Calculated properties

r²SCAN+rVV10 with HSE06 band edges run on P4/nmm BiOF(001)/P63/m Si3N4(10-10) heterostructure finished: valence offset (film less substrate) = -1.29 eV
r²SCAN+rVV10 with HSE06 band edges run on Ima2 Sr2In2O5(100) on Pnma SrZrO3(010) finished: valence offset (film less substrate) = -0.40 eV, conduction offset (film less substrate) = -3.40 eV